Simulation summary

formula & method & remark & result \\
\hline
In0.64W0.2Zn0.16O1.72 glass & r2SCAN+rVV10 & a learned potential made the glass & density (d) 6.838 g cm⁻³; Young modulus 91.961 GPa; cation coordination number (mean) 5.462; mean bond length ⟨d⟩ 2.088 Å; formation energy per atom -1.898 eV per atom \\
Al0.85Sc0.09Zr0.06O1.53 glass & r2SCAN+rVV10 & a learned potential made the glass & density (d) 3.442 g cm⁻³; Young modulus 158.133 GPa; cation coordination number (mean) 4.824; mean bond length ⟨d⟩ 1.869 Å; formation energy per atom -3.307 eV per atom \\
Hf0.63Si0.2La0.17O1.915 glass & r2SCAN+rVV10 & a learned potential made the glass & density (d) 7.573 g cm⁻³; Young modulus 125.063 GPa; cation coordination number (mean) 6.119; mean bond length ⟨d⟩ 2.134 Å; formation energy per atom -3.596 eV per atom \\
Sb0.54Se0.46 glass & r2SCAN+rVV10 & a learned potential made the glass & mass per unit volume 5.58 g cm⁻³ \\